Computed values

rev-vdW-DF2 run on LaPdGeC in P4/nmm finished: formation energy = -0.4 eV per atom
AM05 run on CuAgZnSiSTe3 in P1, biaxially strained by +1.6% in the (001) plane, cell otherwise fixed finished: calculated smallest direct gap = 0.261 eV
PET-OMat-S (machine-learned potential) run on NiAuIn4 in P4/mmm (remark: without LO-TO splitting) finished: highest zone-center phonon frequency = 169 cm⁻¹
DFT-PBEsol run on Zn2RhCu in P4mm finished: volume = 13 Å³ per atom
LDA (VWN) run on Pt2AuIn in P4/mmm finished: density of states within about 0.2 eV of the Fermi level = 0.176 states/eV per atom, mean Fermi velocity = 5.024 10⁵ m/s
DFT-PBEsol run on Ir2PdLi3 in Cmmm, cell parameters taken from Ir2PdZn3 finished: density of states within about 0.2 eV of the Fermi level = 0.892 states/eV per atom
hybrid DFT (HSE06) run on MgSn4Se5 in R-3m, (0001) in-plane biaxial strain of -1% finished: calculated band gap = 0.0 eV
DFT (r2SCAN) run on LaPdGa2Al4 in P4/mmm finished: volume = 19 Å³ per atom